Crystal & Symmetry & Functional & Remark & Result \\
\hline
Zr4MnS8 & F-43m & r2SCAN & - & manganese 3d density of states at the Fermi energy per eV per manganese atom 0.16; zirconium 4d density of states at the Fermi energy per eV per zirconium atom 1.29; sulfur 3p density of states at the Fermi energy per eV per sulfur atom 0.12 \\
ScMnCa2O6 & P21/c & r2SCAN+U & - & N(E_F) 0.76 per eV per atom \\
Rh3PdNa3O8 & R-3m & r2SCAN & - & splitting of the top two valence bands 0.16 eV \\
Bi2YTl3Te6 & C2/m & r2SCAN+rVV10 & - & E_f -0.64 eV/atom \\
TlMnICl2 & P21/m & r2SCAN+U+rVV10 & - & m*_DOS (electrons) 1.4 m_0; effective conduction band density of states (300 K) 4.3e+19 per cm³; energy separation to the next conduction band of the same spin 0.05 eV; hole effective mass 1.6 m_0; hole DOS effective mass 4.6 m_0; N_V (300 K) 2.5e+20 per cm³ \\
IrCr3N & Pm-3m & r2SCAN+SOC & - & MAE density 3.76 MJ/m³; magnetic anisotropy energy (MAE) 0.46 meV per magnetic atom; μ₀H_a 30 T; hardness parameter κ 6.99; upper bound on (BH)_max 19 kJ/m³; spin magnetization 0.31 T \\
Al4Au3Sr2Si & P-4m2 & r2SCAN & - & imaginary part of the dielectric constant due to interband transitions at 3 eV 10; imaginary part of the dielectric constant due to interband transitions at 5 eV 4.9 \\
SiTe & R-3m & r2SCAN+rVV10 & - & average volume per atom 25.9 Å^3/atom \\
CaHfAsP & R3m & r2SCAN & metallic, and in good metals electrons carry most of the heat & B/G ratio 1.43; v_l 5.10 km/s; transverse sound velocity 3.07 km/s; mean sound speed 3.40 km/s; Debye temperature 362 K; amorphous limit of the lattice thermal conductivity 0.80 W/(m K) \\
Bi2NaCl7 & P-1 & HSE06 & - & theoretical energy gap 4.28 eV \\
CoLi6Br8 & Fm-3m & r2SCAN+U & - & m*_DOS (electrons) 18 m_0; effective conduction band density of states (300 K) 1.9e+21 per cm³; energy separation to the next conduction band of the same spin 0.43 eV; hole effective mass 2.0 m_0; hole DOS effective mass 2.9 m_0; N_V (300 K) 1.2e+20 per cm³ \\
MnNi12In3 & P4/mmm & r2SCAN & - & shortest Mn–Ni distance 2.50 Å; shortest Ni–Ni distance 2.50 Å; shortest Ni–In distance 2.59 Å \\